DFT results

Mo1 N2 Ti1 (space group P-3m1), Hf substitutional on Ti (HfTi), 1 in 9 | DFT-PBEsol | lattice parameter a 2.845 Å | c-axis length 5.558 Å | average distance from the impurity site to the 6 nearest atoms 2.167 Å | volume change per atom 1.337 %
ordered AlSe0.75S0.25 (space group P3m1), Ge substitutional on Al (GeAl) (site 3 of 4), 1 in 16 | r²SCAN+D3(BJ) | lattice parameter a 3.688 Å | c-axis length 16.22 Å | average distance from the impurity site to the 4 nearest atoms 2.488 Å | volume change per atom -1.182 %
Mo1 S4 Ta1 (space group P-6m2), As substitutional on S (AsS) (next to 3 Ta), 6.25% As | PBE+D3(BJ) | lattice parameter a 3.219 Å | c-axis length 12.11 Å | average distance from the impurity site to the 3 nearest atoms 2.639 Å | volume change per atom 0.370 %
Cd1 Hg1 S4 Zn2 (space group P3m1), As substitutional on S (AsS) (next to 1 Hg and 3 Zn), under +2.4% of biaxial strain in the (0001) plane, 6.25% As | DFT-PBEsol | lattice parameter a 4.039 Å | c-axis length 12.95 Å | average distance from the impurity site to the 4 nearest atoms 2.467 Å | volume change per atom 0.627 %
Ge2 Sb1 Sc1 Te5 (space group P3m1) | rVV10 | lattice parameter a 4.282 Å | c-axis length 17.29 Å
antiperovskite Ti3InC (space group Pm-3m), Ta substitutional on Ti (TaTi), 4.17% Ta | DFT-PBEsol | lattice parameter a 4.204 Å | average distance from the impurity site to the 2 nearest atoms 2.149 Å | volume change per atom 0.304 %
CaB6 (space group Pm-3m), Hf substituting for Ca, 1 in 8 | DFT-PBE | lattice parameter a 4.138 Å | average distance from the impurity site to the 24 nearest atoms 3.101 Å | volume change per atom -0.680 %
Al1 N3 Sc2 (space group Immm), under -1.5% of biaxial strain in the (001) plane ({110} on the underlying cubic axes) | DFT-PBEsol | lattice parameter a 3.015 Å | b lattice parameter 4.353 Å | c-axis length 9.207 Å